Computed values

formula, space group, case, theory, remark, result, measured
CaZnSn3O8, P63mc, -, r²SCAN, -, net magnetic moment 0.00 μB/atom, -
L12 Cu3Pt(2 2 1), -, -, r²SCAN, -, surface energy 1.82 J/m2, -
BaCaYInTe4, P2/m, -, r²SCAN, -, formation energy -1.57 eV/atom, -
Sc7O8, #225, spin-orbit: if heavy, "phonons alone in r2SCAN, at 300 K", -, "phonon-limited resistivity at 300 K in r2SCAN, with any correction for spin-orbit coupling 33.54 μΩ cm; mean free path of electrons at 300 K in r2SCAN, with any correction for spin-orbit coupling 4.4 nm", -
NaPb4LaSe6, I41/amd, "temperature: 600, bands: hse06, carriers: holes, doping: 19", strained cells' stresses (r2SCAN), -, "longitudinal modulus, as AMSET was given it 78 GPa", -
spinel Ti2MnO4, -, -, r²SCAN, -, density 4.56 g/cm³; energy above competing phases 39 meV/atom; cohesive energy 6.24 eV/atom; states at Fermi level 0.44 per eV per atom, "density 4.37 g/cm³ (spinel, pycnometry)"
lutetium oxyhydride(3 3 1), #216, -, r²SCAN, -, surface energy 1.14 J/m2, -
MgTe, R-3m, -, HSE06, -, calculated band gap 1.82 eV, MgTe (phase not stated): band gap 3.49 eV
Ca5AsS4, #87, -, r2SCAN+rVV10, -, density 2.84 g/cm³; energy above competing phases 127 meV/atom; cohesive energy 4.76 eV/atom; states at Fermi level 0.43 per eV per atom, -
InAuTi, #115, -, r²SCAN, -, formation energy -0.33 eV/atom, -
ZnAl2SiN4, Pmn21, -, r²SCAN, -, formation energy -1.31 eV/atom, -
tantalum monosulfide, #187, -, r²SCAN, -, least plasma energy over polarisations 6.31 eV; ratio of the second-greatest to the greatest of the three principal plasma energies 0.78; share of sunlight that a flat surface absorbs 39 %; transmittance of daylight through a film 10 nm thick 53 %; plasmonic quality −ε1/ε2 at 633 nm 0.32; reflectance at 633 nm 43 %, -
LuTaP2, P63/mmc, (10-12) surface, r²SCAN, -, surface energy 1.79 J/m2, -
Co3Er4B16, #25, -, r²SCAN, 4f moments left out, largest atomic moment 0.78 μB; magnetisation 0.00 T; size of the spin polarisation at Fermi level 0.00 %; lead of parallel spins over the best other order -14 meV per magnetic atom, -
Mg3SbAs, #156, temperature: 300, r2SCAN+rVV10, -, lattice thermal conductivity in its best direction at 300 K by the Boltzmann equation in r2SCAN 1.25 W/(m K); mean lattice thermal conductivity with one isotope of each element at 300 K by the Boltzmann equation in r2SCAN 1.15 W/(m K); share of the heat-carrying phonons' scattering that is by four-phonon collisions at 300 K by the Boltzmann equation in r2SCAN 21.0 %; free path beyond which half of the heat is carried at 300 K by the Boltzmann equation in r2SCAN 6.8 nm; lattice thermal conductivity along a at 300 K by the Boltzmann equation in r2SCAN 1.09 W/(m K); lattice thermal conductivity along b at 300 K by the Boltzmann equation in r2SCAN 1.09 W/(m K), -
CaGe3Te4, #160, -, HSE06, -, calculated band gap 1.14 eV, -